Calculated properties

We ran r²SCAN+rVV10 on polar orthorhombic (Pca21) ZrO2 with Sc on 6.25% of the cation sites and compensating vacancies on 1.56% of the O sites ((001) film at +3% biaxial strain, one quasi-random Zr30Sc2O63 cell, single domain, axis 1 the long one and 3 along the polarization as counted from fluorite) (remark: not checked against measurements) and found that its piezoelectric modulus d33,f of a laterally clamped film along the surface normal is -7.26 pm/V.
We ran DFT-PBEsol on GaN (wurtzite) ((0001) film at -2% biaxial strain, single domain) (remark: not checked against measurements) and found that its piezoelectric modulus d33,f of a laterally clamped film along the surface normal is 1.29 pm/V.
We ran r²SCAN+rVV10 on Lu-substituted wurtzite AlN (16.7% cation-site substitution) ((0001) film at -1% biaxial strain, one quasi-random Al40Lu8N48 cell, single domain) (remark: this method missed its lab check) and found that its piezoelectric modulus d33,f of a laterally clamped film along the surface normal is 5.12 pm/V.
When Mg-doped polar orthorhombic HfO2 (Pca2₁) with Mg on 3.12% of cation sites and charge-compensating vacancies on 1.56% of O sites ((111) film at 0% biaxial strain, one quasi-random Hf31MgO63 cell, single domain, axis 1 the long one and 3 along the polarization as counted from fluorite) is calculated with DFT (LDA) (remark: not checked against measurements), the piezoelectric modulus d33,f of a laterally clamped film along the surface normal is -1.18 pm/V.
When polar orthorhombic (Pca21) HfO2 with Ce on 6.25% of the cation sites ((001) film at 0% biaxial strain, one quasi-random Hf30Ce2O64 cell, single domain, axis 1 the long one and 3 along the polarization as counted from fluorite) is calculated with DFT (LDA) (remark: not checked against measurements), the piezoelectric modulus d33,f of a laterally clamped film along the surface normal is -3.98 pm/V.
When cation-deficient wurtzite AlN with 2.08% of cation sites vacant to compensate Hf on 6.25% of cation sites ((0001) film at +1% biaxial strain, one quasi-random Al44Hf3N48 cell, single domain) is calculated with r²SCAN+rVV10 (remark: this method missed its lab check), the piezoelectric modulus d33,f of a laterally clamped film along the surface normal is 6.57 pm/V.
When Mg-doped polar orthorhombic ZrO2 (Pca2₁) with Mg on 3.12% of cation sites and charge-compensating vacancies on 1.56% of O sites ((001) film at -3% biaxial strain, one quasi-random Zr31MgO63 cell, single domain, axis 1 the long one and 3 along the polarization as counted from fluorite) is calculated with r²SCAN+rVV10 (remark: not checked against measurements; functionals disagree widely), the piezoelectric modulus d33,f of a laterally clamped film along the surface normal is -0.66 pm/V.
When Gd-doped polar orthorhombic HfO2 (Pca2₁) with Gd on 6.25% of cation sites and charge-compensating vacancies on 1.56% of O sites ((001) film at +3% biaxial strain, one quasi-random Hf30Gd2O63 cell, single domain, axis 1 the long one and 3 along the polarization as counted from fluorite) is calculated with DFT (LDA) (remark: not checked against measurements), the piezoelectric modulus d33,f of a laterally clamped film along the surface normal is -7.20 pm/V.
When polar o-ZrO2 with 25% of the cations replaced by Sn (stress-free, one quasi-random Zr24Sn8O64 cell, single domain, axis 1 the long one and 3 along the polarization as counted from fluorite) is calculated with DFT-r2SCAN (remark: not checked against measurements), the substrate-clamped piezoelectric response d33,f along c is -9.53 pm/V.
When Lu-doped polar orthorhombic HfO2 (Pca2₁) with Lu on 6.25% of cation sites and charge-compensating vacancies on 1.56% of O sites ((001) film at 0% biaxial strain, one quasi-random Hf30Lu2O63 cell, single domain, axis 1 the long one and 3 along the polarization as counted from fluorite) is calculated with r²SCAN+rVV10 (remark: not checked against measurements), the piezoelectric modulus d33,f of a laterally clamped film along the surface normal is -3.20 pm/V.
When wurtzite AlN with Zn on 16.7% of the cation sites and Ti on 16.7% of the cation sites ((0001) film at -1% biaxial strain, one quasi-random Al32Zn8Ti8N48 cell, single domain) is calculated with DFT-r2SCAN (remark: the same calculation in r2SCAN+rVV10 missed its lab check), the piezoelectric modulus d33,f of a laterally clamped film along the surface normal is 3.91 pm/V.
When ZrO2 (polar orthorhombic, No. 29) doped with Al and Nb on 12.5% and 12.5% of the cation sites respectively (stress-free, one quasi-random Zr24Al4Nb4O64 cell, single domain, axis 1 the long one and 3 along the polarization as counted from fluorite) is calculated with DFT-PBEsol (remark: not checked against measurements), the substrate-clamped piezoelectric response d33,f along c is -5.46 pm/V.